r2SCAN run on Tm2MgGe2 in P4/mbm finished: bulk modulus B_0 = 83 GPa